DFT results

r2SCAN meta-GGA gives triclinic lanthanum magnesium titanium oxide La4MgTi3O12 (space group P-1) a magnetization M of 0.1 μB/atom. r2SCAN meta-GGA predicts that the (10-1) face of monoclinic yttrium tin selenide Y3SnSe2 (space group C2/m) has an electron work function of 3.2 eV. r2SCAN meta-GGA gives the (011) surface of Y3Ge5 (space group Fdd2) a surface energy γ of 0.9 J/m². RPBE predicts that the (100) face of cubic Zr-Ni-Zn compound ZrNi4Zn (space group F-43m) (without spin polarization) has a surface energy γ of 1.8 J/m².